Simulation summary

When a Zn atom (bonded to 4 O; 3.42 Å from the defect) at an O vacancy holding one H (charge -1; as H on metal; the missing O was bonded to 2 Ga and 2 Zn; nearest metals Ga at 1.3 Å, Zn at 1.8 Å, Zn at 2.0 Å, Zn at 3.1 Å and Ga at 3.6 Å) in amorphous 1:3:6 indium-gallium-zinc oxide is calculated with r2SCAN (remark: not checked against measurements; a learned potential made the glass; metals trap two of the electrons, and in HSE06 such forms are almost never as stable as charge +1; includes a lasting rearrangement of the glass; without the cell's charged background, about 0.2 eV higher per unit of positive charge; with the core hole its sign may differ), the initial-state Zn 1s core-level binding energy shift relative to the Zn average in the defect-free film is -0.12 eV and the initial-state chemical shift of the Zn 1s XPS binding energy from the same atom's defect-free value is -0.04 eV. When a Zn atom (bonded to 4 O; 3.78 Å from the defect) at interstitial H (charge -1; as H on metal; nearest metals Zn at 1.7 Å, Zn at 1.7 Å, Ga at 3.3 Å, Zn at 3.5 Å and In at 3.7 Å) in amorphous InGaZnO4 of low density (5.53 g/cm³) is calculated with r2SCAN (remark: not checked against measurements; a learned potential made the glass; usually not the lowest form at this charge; without the cell's charged background, about 0.2 eV higher per unit of positive charge; with the core hole its sign may differ), the initial-state Zn 1s core-level binding energy shift relative to the Zn average in the defect-free film is -0.32 eV and the initial-state chemical shift of the Zn 1s XPS binding energy from the same atom's defect-free value is 0.06 eV. When a Zn atom (neighbours O at 1.89, 1.95, 1.97 and 2.02 Å; nearest metal In at 2.99 Å) in amorphous In-Ga-Zn oxide (In:Ga:Zn = 2:1:1) (defect-free, quenched sample 5) is calculated with r2SCAN (remark: not checked against measurements; a learned potential made the glass), the initial-state Zn 1s core-level binding energy shift relative to the Zn average in the defect-free film is 0.19 eV. When a Zn atom (bonded to 4 O; 3.89 Å from the defect) (the lower in shift of 2 such) at interstitial H (charge +1; as a hydroxyl; nearest metals Zn at 2.6 Å, Zn at 2.7 Å, Zn at 2.8 Å, Zn at 3.0 Å and Zn at 3.0 Å) in amorphous Ga-Zn oxide (Ga:Zn = 1:5) is calculated with r2SCAN (remark: not checked against measurements; a learned potential made the glass; includes a lasting rearrangement of the glass; without the cell's charged background, about 0.2 eV higher per unit of positive charge; with the core hole its sign may differ), the initial-state Zn 1s core-level binding energy shift relative to the Zn average in the defect-free film is -0.26 eV and the initial-state chemical shift of the Zn 1s XPS binding energy from the same atom's defect-free value is -0.07 eV.